Calculated properties

formula	case	theory	remark	result
Σ13 (320)[001] symmetric tilt grain boundary in rock-salt TiC	-	PBEsol + Landauer transport	the same calculation in r2SCAN missed its lab check on pure metals' clean boundaries	area-specific resistance 6.63 fΩ m²; mean electron reflectivity 67.9 %; conductance per area from the Landauer formula 0.1024 ×10¹⁵ S/m²
Σ43 (335)[1-10] symmetric tilt grain boundary in fcc Ir	-	PBEsol + spin-orbit coupling + Landauer transport	the same calculation in r2SCAN missed its lab check	area-specific resistance 0.641 fΩ m²; mean electron reflectivity 54.5 %; conductance per area from the Landauer formula 0.8506 ×10¹⁵ S/m²
asymmetric 46.4° grain boundary (12 -11 5)/(16 -3 -5) (Σ29) in fcc Rh	-	r²SCAN + Landauer transport	this method missed its lab check	area-specific resistance 0.418 fΩ m²; 1 − T̄ for electrons incident from the (12 $\bar{1}$1 5) grain (T̄ = mean transmission probability) 48.1 %; 1 − T̄ for electrons incident from the (16 $\bar{3}$ $\bar{5}$) grain (T̄ = mean transmission probability) 50.2 %; conductance per area from the Landauer formula 1.177 ×10¹⁵ S/m²
Σ5 (001) twist grain boundary in fluorite NiSi2	-	PBEsol + Landauer transport	the same calculation in r2SCAN missed its lab check on pure metals' clean boundaries; a lower structure may exist	area-specific resistance 3.49 fΩ m²; mean electron reflectivity 65.5 %; conductance per area from the Landauer formula 0.1877 ×10¹⁵ S/m²
the bcc W(110) / 1 atomic plane of bcc Mo(110) / bcc W(110) junction	listed from the bottom up, strained by up to 0.4%, close-packed rows parallel	r²SCAN + Landauer transport	this method missed its lab check on sharp joins of pure metals; an idealized interface	area-specific resistance 0.0991 fΩ m²; mean electron reflectivity 7.42 %; conductance per area from the Landauer formula 0.7481 ×10¹⁵ S/m²
MoP (21$\bar{3}$1) twin boundary (WC type)	-	PBEsol + Landauer transport	the same calculation in r2SCAN missed its lab check on pure metals' clean boundaries	area-specific resistance 1.77 fΩ m²; mean electron reflectivity 53.2 %; conductance per area from the Landauer formula 0.3006 ×10¹⁵ S/m²
Cl-decorated interface (2.8 Cl/nm²) between two (110)-oriented C11b MoSi$_2$ crystals	stacking from bottom to top, close-packed rows parallel	PBEsol + Landauer transport	the same calculation in r2SCAN missed its lab check on sharp joins of pure metals; an idealized interface; sensitive to the cell, as the crystal has few channels	area-specific resistance 10.8 fΩ m²; mean electron reflectivity 56.7 %; conductance per area from the Landauer formula 0.05247 ×10¹⁵ S/m²
bcc Mo(110)/Mo(110) interface with 3.6 × 10¹⁴ O atoms/cm² between the two sides	stacking from bottom to top, close-packed rows parallel	LAK + Landauer transport	the same calculation in r2SCAN missed its lab check on sharp joins of pure metals; an idealized interface	area-specific resistance 0.405 fΩ m²; mean electron reflectivity 31.2 %; conductance per area from the Landauer formula 0.7687 ×10¹⁵ S/m²
asymmetric 61.9° grain boundary (1 -5 5)/(-7 -1 1) (Σ17) in CsCl-type ScAl	-	PBEsol + Landauer transport	the same calculation in r2SCAN missed its lab check on pure metals' clean boundaries; a lower structure may exist; may depend on the cell's size; may not be converged	area-specific resistance 3.85 fΩ m²; 1 − T̄ for electrons incident from the (1 $\bar{5}$ 5) grain (T̄ = mean transmission probability) 59.8 %; 1 − T̄ for electrons incident from the ($\bar{7}$ $\bar{1}$ 1) grain (T̄ = mean transmission probability) 59.0 %; conductance per area from the Landauer formula 0.1545 ×10¹⁵ S/m²
CsCl-type RuAl(110) / O (28.6 atoms/nm²) / CsCl-type RuAl(110) stack	stacking from bottom to top, close-packed rows parallel	PBEsol + Landauer transport	the same calculation in r2SCAN missed its lab check on sharp joins of pure metals; an idealized interface; tunneling, so only an order of magnitude; its magnetic state is unsure; a lower structure may exist	area-specific resistance 180 fΩ m²; mean electron reflectivity 99.6 %; conductance per area from the Landauer formula 0.005540 ×10¹⁵ S/m²
the hcp Ru(0001) / about 7 Å of melt-quenched TiO / hcp Ru(0001) junction	the lowest in energy of 3 small samples, listed from the bottom up, close-packed rows parallel	LAK + Landauer transport	the same calculation in r2SCAN missed its lab check on sharp joins of pure metals; a learned potential made the glass	area-specific resistance 12.8 fΩ m²; mean electron reflectivity 95.6 %; conductance per area from the Landauer formula 0.07481 ×10¹⁵ S/m²
the fcc Cu(111) / CsCl-type RuAl(110) junction	listed from the bottom up, matched at 12:5 surface cells, strained by up to 1.9%, each crystal's close-packed rows turned from the last one's by 5°	r²SCAN + Landauer transport	this method missed its lab check on sharp joins of pure metals; an idealized interface; it has moments that may be an artifact	area-specific resistance 1.04 fΩ m²; mean electron reflectivity seen from the lower Cu 51.8 %; average reflection probability of electrons arriving from the overlying RuAl 59.8 %; conductance per area from the Landauer formula 0.5386 ×10¹⁵ S/m²
Σ3(77$\bar{2}$)/(1 1 10)[1$\bar{1}$0] asymmetric tilt GB in bcc W	-	PBEsol + spin-orbit coupling + Landauer transport	the same calculation in r2SCAN missed its lab check	area-specific resistance 1.76 fΩ m²; 1 − T̄ for electrons incident from the (77$\bar{2}$) grain (T̄ = mean transmission probability) 56.8 %; 1 − T̄ for electrons incident from the (1 1 10) grain (T̄ = mean transmission probability) 59.5 %; conductance per area from the Landauer formula 0.3303 ×10¹⁵ S/m²
the fcc Ir(111) / 4 atomic planes of rock-salt TaC(001) / fcc Ir(111) junction	listed from the bottom up, matched at 15:10:15 surface cells, strained by up to 2.4%, each crystal's close-packed rows turned from the last one's by 4° then 4°, the two leads aligned	PBEsol + Landauer transport	the same calculation in r2SCAN missed its lab check on sharp joins of pure metals; an idealized interface	area-specific resistance 2.99 fΩ m²; mean electron reflectivity 85.0 %; conductance per area from the Landauer formula 0.2846 ×10¹⁵ S/m²
N-terminated rock-salt TiN(111) / Al-terminated θ-CuAl2(110) junction	layers listed bottom to top, 19:7 commensurate supercell, up to 1.4% strain, close-packed directions misaligned by 10° between successive crystals	r²SCAN + Landauer transport	this method missed its lab check on sharp joins of pure metals; an idealized interface; may not be converged; a layer is distorted or partly rebuilt; a lower structure may exist	area-specific resistance 3.78 fΩ m²; mean probability of reflection for electrons arriving from the underlying TiN 83.9 %; average reflection probability of electrons arriving from the overlying CuAl$_2$ 76.7 %; conductance per area from the Landauer formula 0.2122 ×10¹⁵ S/m²
Al substituting for Cu at the asymmetric 37° grain boundary (-4 -3 5)/(-1 0 1) in θ-CuAl2	lowest-energy configuration found, 6.94 antisites/nm²	LAK + Landauer transport	the same calculation in r2SCAN missed its lab check on pure metals' clean boundaries; a lower structure may exist	area-specific resistance 0.666 fΩ m²; 1 − T̄ for electrons incident from the ($\bar{4}$ $\bar{3}$ 5) grain (T̄ = mean transmission probability) 38.8 %; 1 − T̄ for electrons incident from the ($\bar{1}$ 0 1) grain (T̄ = mean transmission probability) 39.2 %; conductance per area from the Landauer formula 0.5860 ×10¹⁵ S/m²